Calculations on orthorhombic Sr2IrO5 (No. 62) with r2SCAN meta-GGA yield a shear modulus of 56 GPa and a modulus of elasticity of 142 GPa.
Calculations on tetragonal Ag2MgSnS4 (No. 82) with r2SCAN+rVV10 yield a shear modulus of 13 GPa and a modulus of elasticity of 37 GPa.
Calculations on cubic Nb3Sb (No. 223) with DFT (PBEsol) yield a shear modulus of 90 GPa and a modulus of elasticity of 233 GPa.
With r2SCAN+rVV10, we obtain for rhombohedral Sc6IrO12 (No. 148) a shear modulus of 78 GPa and a modulus of elasticity of 204 GPa.
With r2SCAN+rVV10, we obtain for cubic Bi12TiO20 (No. 197) a shear modulus of 36 GPa and a modulus of elasticity of 91 GPa.
With r2SCAN meta-GGA, we obtain for tetragonal EuNiIn5 (No. 123) a shear modulus of 34 GPa and a modulus of elasticity of 87 GPa.
Calculations on orthorhombic GaAlAsP (No. 25) with r2SCAN+rVV10 yield a shear modulus of 50 GPa and a modulus of elasticity of 125 GPa.
With r2SCAN meta-GGA, we obtain for orthorhombic Sc3SiS2 (No. 63) a shear modulus of 62 GPa and a modulus of elasticity of 156 GPa.
Calculations on triclinic LiTl2Er2W4O16 (No. 1) with r2SCAN+U yield a shear modulus of 52 GPa and a modulus of elasticity of 134 GPa.
With r2SCAN+rVV10, we obtain for cubic Cs4SiTe4 (No. 218) a shear modulus of 5 GPa and a modulus of elasticity of 13 GPa.
With r2SCAN meta-GGA, we obtain for Rb2Sn3O7 (Pnma) a shear modulus of 46 GPa and a modulus of elasticity of 118 GPa.
Calculations on orthorhombic SrNb2O6 (strontium metaniobate) (No. 60) with r2SCAN meta-GGA yield a shear modulus of 55 GPa and a modulus of elasticity of 140 GPa.
With r2SCAN meta-GGA, we obtain for Y3TaN4 (Cmmm) a shear modulus of 151 GPa and a modulus of elasticity of 366 GPa.
With r2SCAN meta-GGA, we obtain for monoclinic Zr2TiGeO8 (No. 3) a shear modulus of 80 GPa and a modulus of elasticity of 213 GPa.
With r2SCAN+U, we obtain for triclinic Ag3V4O12 (No. 1) a shear modulus of 23 GPa and a modulus of elasticity of 62 GPa.
Calculations on rhombohedral Rh4AlSi3 (No. 146) with r2SCAN meta-GGA yield a shear modulus of 85 GPa and a modulus of elasticity of 226 GPa.
Calculations on orthorhombic ordered Ge0.125Si0.875O2 (No. 71) with r2SCAN meta-GGA yield a shear modulus of 214 GPa and a modulus of elasticity of 518 GPa.
With r2SCAN meta-GGA, we obtain for monoclinic LaSm3O6 (No. 8) a shear modulus of 53 GPa and a modulus of elasticity of 142 GPa.
Calculations on orthorhombic La2Zn5Sn (No. 63) with r2SCAN+rVV10 yield a shear modulus of 45 GPa and a modulus of elasticity of 113 GPa.
With r2SCAN meta-GGA, we obtain for cubic KPtAs (No. 198) a shear modulus of 20 GPa and a modulus of elasticity of 53 GPa.
Calculations on Y2Ni2Cu15 (R-3m) with r2SCAN meta-GGA yield a shear modulus of 57 GPa and a modulus of elasticity of 149 GPa.
With r2SCAN meta-GGA, we obtain for rhombohedral Y7Sc24NbO48 (No. 148) a shear modulus of 78 GPa and a modulus of elasticity of 203 GPa.
With r2SCAN+rVV10, we obtain for RbMg4As2P (P4/mmm) a shear modulus of 20 GPa and a modulus of elasticity of 50 GPa.
Calculations on ramsdellite-type titanium dioxide with r2SCAN+rVV10 yield a shear modulus of 62 GPa and a modulus of elasticity of 152 GPa. Measurements on TiO2 (phase not stated) find a shear modulus of 111 GPa and a Young's modulus of 282 GPa (ceramic, 298 K, extrapolated to zero porosity).